Computed values

Ni7Pd5 (100) [C2/m], 5.8 Å film by r²SCAN -> magnetic moment 0.69 μB/atom